Formula & Symmetry & Method & Remark & Result \\
\hline
Ru$_{2}$TaSi & Fm$\bar{3}$m & GGA-PBE & - & largest atomic moment 0.08 μB; magnetisation 0.04 T; size of the spin polarisation at Fermi level 10 %; lead of parallel spins over the best other order 0.0 meV per magnetic atom \\
RbCrBr$_{3}$ & P6$_{3}$/mmc & GGA-PBE & - & largest atomic moment 3.51 μB; magnetisation 0.00 T; size of the spin polarisation at Fermi level 0.0 %; lead of parallel spins over the best other order -5 meV per magnetic atom \\
KLaTc$_{2}$O$_{6}$ & Pmma & r2SCAN meta-GGA & - & largest atomic moment 1.50 μB; lead of parallel spins over the best other order -351 meV per magnetic atom \\
Ba$_{3}$FeS$_{5}$ & P$\bar{6}$ & r2SCAN+rVV10 & - & largest atomic moment 3.65 μB; magnetisation 0.00 T \\
Fe6SiP2 & P-6 & GGA-PBE & - & largest atomic moment 2.17 μB; magnetisation 1.18 T; size of the spin polarisation at Fermi level 86 %; lead of parallel spins over the best other order 53.7 meV per magnetic atom \\
MgCoWCl$_{7}$ & C2/m & r2SCAN+U+rVV10 & the magnetic order is undecided & largest atomic moment 2.68 μB; magnetisation 0.15 T; lead of parallel spins over the best other order -12 meV per magnetic atom \\
CaLaCrO4 & Aem2 & r2SCAN meta-GGA & - & largest atomic moment 2.27 μB; magnetisation 0.00 T; lead of parallel spins over the best other order -105 meV per magnetic atom \\
ZnCoVO$_{4}$ & Imma & r2SCAN+U & - & largest atomic moment 2.58 μB; magnetisation 0.00 T; lead of parallel spins over the best other order -2 meV per magnetic atom \\
FeBr$_{2}$F & Immm & r2SCAN+U+rVV10 & - & largest atomic moment 3.82 μB; magnetisation 0.00 T; lead of parallel spins over the best other order -57 meV per magnetic atom \\
Mn$_{4}$As$_{2}$Te & R3m & r2SCAN+rVV10 & - & largest atomic moment 4.31 μB; magnetisation 0.00 T; lead of parallel spins over the best other order -307.1 meV per magnetic atom \\
Ni$_{7}$V$_{2}$O$_{11}$ & Cm & r2SCAN+U & the magnetic order is undecided & largest atomic moment 1.66 μB; magnetisation 0.24 T; lead of parallel spins over the best other order -66 meV per magnetic atom \\
Y$_{4}$Fe$_{3}$C$_{3}$ & Pm$\bar{3}$n & r2SCAN meta-GGA & - & largest atomic moment 1.86 μB; magnetisation 0.00 T; size of the spin polarisation at Fermi level 0.0 %; lead of parallel spins over the best other order -267 meV per magnetic atom \\
Li3MnF6 & C2/m & r2SCAN+U & the magnetic order is undecided & largest atomic moment 4.17 μB; magnetisation 0.00 T; lead of parallel spins over the best other order 0.0 meV per magnetic atom \\
Fe$_{2}$CoPt & P4/mmm & r2SCAN+rVV10 & - & largest atomic moment 3.17 μB; magnetisation 0.00 T; size of the spin polarisation at Fermi level 0.0 %; lead of parallel spins over the best other order -4 meV per magnetic atom \\
OsK$_2$I$_6$ & P4/mnc, #128 & r2SCAN+rVV10 & - & largest atomic moment 1.29 μB; magnetisation 0.00 T \\
RaAg$_{3}$(PO$_{4}$)$_{2}$ & C2/m & r2SCAN meta-GGA & - & largest atomic moment 0.41 μB; magnetisation 0.00 T; lead of parallel spins over the best other order -32 meV per magnetic atom \\